We ran LDA on rosiaite-type lead metaantimonate (+0.75% uniaxial deformation along [1-100]) and found that its electron band mass is 0.42 mₑ. When Bi2Se (P-3m1) is calculated with rev-vdW-DF2, the calculated band gap is 0.00 eV. We ran MACE-MPA-0 (machine-learned potential) on Hg2Sn2STe3 (Pmmm) and found that its atomic volume is 29.3 Å3/atom. We ran RS-DDH on HfTiMo2O10 (P-1) and found that its calculated smallest valence-to-conduction band gap at the same k-point is 4.516 eV.